Simulation summary

K2Ba4C12H7 [P-3m1] was studied in r²SCAN+rVV10, where its formation energy from the elements equals -0.32 eV/atom.

Within r²SCAN+rVV10, HgBi2O4 [C2/m] is found to have a formation energy from the elements of -0.98 eV/atom.

Within r²SCAN, CrB2O6 [P-1] is found to have a formation energy from the elements of -2.10 eV/atom.

Ag2Ba2GeAs [P-6m2] was studied in r²SCAN, where its formation energy from the elements equals -0.70 eV/atom.

Within r²SCAN+U, LiBaCuF6 [P312] is found to have a formation energy from the elements of -2.86 eV/atom.

Within r²SCAN, AlMg12Sc5 [P31m] is found to have a formation energy from the elements of -0.04 eV/atom.

LaYO4 [P2_1/m] was studied in r²SCAN+rVV10, where its formation energy from the elements equals -3.23 eV/atom.

RhBaSi [P4/nmm] was studied in r²SCAN, where its formation energy from the elements equals -0.85 eV/atom.

Within r²SCAN, Co2AlP [P4/mmm] is found to have a formation energy from the elements of -0.30 eV/atom.

Ti2WO7 [C2/m] was studied in r²SCAN+U, where its formation energy from the elements equals -2.78 eV/atom.

SrBaSi3O8 [P2_1/c] was studied in r²SCAN, where its formation energy from the elements equals -3.19 eV/atom.

Within r²SCAN+rVV10, Bi4Sn2Ti12KSb8 [P6/mmm] is found to have a formation energy from the elements of -0.46 eV/atom.